Computed values

| Compound | Symmetry | System | Theory | Result |
|---|---|---|---|---|
| BaFe2PAs | #42 | - | PBEsol+DMFT | largest lasting moment of a d shell in the paramagnet 0.286 μB; largest instantaneous moment of a d shell 1.762 μB; mass enhancement of the quasiparticles 1.457 |
| Ni2Ru3 | #166 | - | PBEsol+DMFT | largest lasting moment of a d shell in the paramagnet 0.215 μB; largest instantaneous moment of a d shell 1.588 μB; mass enhancement of the quasiparticles 1.423 |
| VW3CN3 | #38 | - | PBEsol+DMFT | largest lasting moment of a d shell in the paramagnet 0.149 μB; largest instantaneous moment of a d shell 1.718 μB; mass enhancement of the quasiparticles 1.088 |
| V2PtSi2 | #71 | - | PBEsol+DMFT | largest lasting moment of a d shell in the paramagnet 0.398 μB; largest instantaneous moment of a d shell 1.979 μB; mass enhancement of the quasiparticles 1.398 |
| ZrV2C2 | R-3m | - | PBEsol+DMFT | largest lasting moment of a d shell in the paramagnet 0.106 μB; largest instantaneous moment of a d shell 1.752 μB; mass enhancement of the quasiparticles 1.188 |
| MgMoAu2 | #123 | - | PBEsol+DMFT | largest lasting moment of a d shell in the paramagnet 0.232 μB; largest instantaneous moment of a d shell 1.852 μB; mass enhancement of the quasiparticles 1.137 |
| Pt3Rh | #65 | - | PBEsol+DMFT | largest lasting moment of a d shell in the paramagnet 0.256 μB; largest instantaneous moment of a d shell 1.301 μB; mass enhancement of the quasiparticles 1.104 |
| MnNbPt2 | #123 | - | PBEsol+DMFT | largest lasting moment of a d shell in the paramagnet 2.391 μB; largest instantaneous moment of a d shell 2.965 μB |
| MnFeInGa | #47 | - | PBEsol+DMFT | largest lasting moment of a d shell in the paramagnet 3.253 μB; largest instantaneous moment of a d shell 3.463 μB |
| Ru5Ge | #10 | +2% uniaxial strain along [010], other dimensions held | PBEsol+DMFT | largest lasting moment of a d shell in the paramagnet 0.242 μB; largest instantaneous moment of a d shell 1.591 μB; mass enhancement of the quasiparticles 1.242 |
| TiGaB | P-6m2 | - | PBEsol+DMFT | largest lasting moment of a d shell in the paramagnet 0.000 μB; largest instantaneous moment of a d shell 1.607 μB; mass enhancement of the quasiparticles 1.131 |
| palladium diselenide | #14 | - | PBEsol+DMFT | largest lasting moment of a d shell in the paramagnet 0.016 μB; largest instantaneous moment of a d shell 0.840 μB; mass enhancement of the quasiparticles 1.051 |